First-principles data

| formula | theory | electron occupation of the 2p subshell per oxygen atom | centre of gravity of the occupied O 2p states with respect to the top of the valence band [eV] |
|---|---|---|---|
| double perovskite Y2CoMnO6 | r2SCAN+U | 5.0 | -2.95 |